First-principles data

At the r²SCAN level, diffusion of interstitial fluorine in nickel disilicide [Fm-3m, cubic] (remark: not checked against measurements) shows a migration energy for three-dimensional diffusion excluding zero-point energy of 0.95 eV and a migration energy for three-dimensional diffusion including zero-point energy of 0.95 eV.

According to r2SCAN+rVV10 on rescaled r2SCAN geometries, O migration by the interstitial mechanism in RuTi [Pm-3m] (remark: not checked against measurements) has a migration energy for three-dimensional diffusion excluding zero-point energy of 1.89 eV and a migration energy Em for three-dimensional diffusion including r2SCAN ZPE of 1.88 eV.

According to PBEsol on rescaled r2SCAN geometries, diffusion of interstitial helium in titanium monosilicide [Pnma, orthorhombic] (remark: not checked against measurements) has a migration energy for three-dimensional diffusion excluding zero-point energy of 0.99 eV and a migration energy Em for three-dimensional diffusion including r2SCAN ZPE of 1.02 eV.

According to r2SCAN+rVV10 on rescaled r2SCAN geometries, diffusion of interstitial chlorine in niobium diboride [P6/mmm, hexagonal] (remark: not checked against measurements; the real crystal is probably full of vacancies, unlike this ideal one; the small cell strains the interstitial, raising its energy; the small cell strains the saddle, raising its energy) has a migration energy for three-dimensional diffusion excluding zero-point energy of 0.81 eV and a migration energy Em for three-dimensional diffusion including r2SCAN ZPE of 0.79 eV.

At the RPBE on rescaled r2SCAN geometries level, diffusion of interstitial argon in cobalt disilicide [Fm-3m, cubic] (at the energy minimum Ar displaces one Co atom and sits on its lattice site) (remark: not checked against measurements; the small cell strains the saddle, raising its energy; an unconverged hop may be higher; a lower path may have been missed) shows a migration energy for three-dimensional diffusion excluding zero-point energy of 2.65 eV and a migration energy Em for three-dimensional diffusion including r2SCAN ZPE of 2.64 eV.

At the r²SCAN level, Cl migration by the interstitial mechanism in Ni2Al3 [P-3m1] (remark: not checked against measurements; the lowest interstitial has a host atom off its site, which may take a high barrier to reach; in the undisturbed crystal it would dissolve less, bind to vacancies much more strongly and perhaps move faster; the barrier for three-dimensional diffusion is at rougher settings; one hop wasn't confirmed by a DFT saddle, so a barrier may be higher; reaching this path from the most stable site may cost more) shows a migration energy for three-dimensional diffusion excluding zero-point energy of 3.34 eV and a migration energy for three-dimensional diffusion including zero-point energy of 3.33 eV.

According to PBEsol on rescaled r2SCAN geometries, diffusion of interstitial phosphorus in zirconium disilicide [Cmcm, orthorhombic] (at the energy minimum P displaces one Si atom and sits on its lattice site) (remark: not checked against measurements; a lower path may have been missed) has a migration energy for three-dimensional diffusion excluding zero-point energy of 2.69 eV and a migration energy Em for three-dimensional diffusion including r2SCAN ZPE of 2.70 eV.

At the r²SCAN level, diffusion of interstitial carbon in molybdenum mononitride [Pnma, orthorhombic] (at the energy minimum C displaces one N atom and sits on its lattice site) (remark: not checked against measurements; a lower path may have been missed; reaching this path from the most stable site may cost more) shows a migration energy for three-dimensional diffusion excluding zero-point energy of 3.71 eV and a migration energy for three-dimensional diffusion including zero-point energy of 3.69 eV.

At the RPBE on rescaled r2SCAN geometries level, diffusion of interstitial phosphorus in ditantalum nitride [P-31m, trigonal] (at the energy minimum P displaces one N atom and sits on its lattice site) (remark: not checked against measurements; the lowest interstitial has a host atom off its site, which may take a high barrier to reach; in the undisturbed crystal it would dissolve less, bind to vacancies more strongly and perhaps move faster; reaching this path from the most stable site may cost more) shows a migration energy for three-dimensional diffusion excluding zero-point energy of 3.00 eV and a migration energy Em for three-dimensional diffusion including r2SCAN ZPE of 2.99 eV.

According to r2SCAN+rVV10 on rescaled r2SCAN geometries, diffusion of interstitial phosphorus in dititanium nitride [P42/mnm, tetragonal] (at the energy minimum P displaces one N atom and sits on its lattice site) (remark: not checked against measurements; the lowest interstitial has a host atom off its site, which may take a high barrier to reach; in the undisturbed crystal it would dissolve less, bind to vacancies more strongly and perhaps move faster; a lower path may have been missed; reaching this path from the most stable site may cost more) has a migration energy for three-dimensional diffusion excluding zero-point energy of 2.87 eV and a migration energy Em for three-dimensional diffusion including r2SCAN ZPE of 2.86 eV.

At the r2SCAN+rVV10 on rescaled r2SCAN geometries level, diffusion of interstitial argon in aluminum [Fm-3m, cubic] (at the energy minimum Ar displaces one Al atom and sits on its lattice site) (remark: not checked against measurements; the small cell strains the interstitial, raising its energy; the small cell strains the saddle, raising its energy; reaching this path from the most stable site may cost more) shows a migration energy for three-dimensional diffusion excluding zero-point energy of 0.69 eV and a migration energy Em for three-dimensional diffusion including r2SCAN ZPE of 0.67 eV.

At the r2SCAN+rVV10 on rescaled r2SCAN geometries level, diffusion of interstitial iodine in rhodium aluminide [Pm-3m, cubic] (remark: not checked against measurements; the small cell strains the interstitial, raising its energy; the small cell strains the saddle, raising its energy) shows a migration energy for three-dimensional diffusion excluding zero-point energy of 0.73 eV and a migration energy Em for three-dimensional diffusion including r2SCAN ZPE of 0.72 eV.